DFT results

vdW-DF2 predicts that AlCl3 on unpassivated TiC(100) (molecularly adsorbed at 0.82 per nm²) has a shortest adsorbate–surface Al–C distance of 2.03 Å.